Calculations on the reaction in which H₃PO₄ in water splits the Si–N bond of SiH-NH at one vertex of a Si₄(NH)₆ cage mimicking silicon nitride (all other vertices bearing H) (3 more waters included explicitly, 1 mol dm⁻³ etchant, proceeds directly with no adduct) with ωB97M-V/C-PCM//B3LYP-D4 (remark: this method missed its lab check) yield a Gibbs energy of the reactant complex relative to the separated reactants (25 °C) of 3.7 kJ/mol, a Gibbs energy of the transition state relative to the separated reactants (Si-O forms, Si-N breaks and 3 H transfers, 25 °C) of 20.6 kJ/mol and a Gibbs energy of the product complex relative to the separated reactants (25 °C) of -107.5 kJ/mol.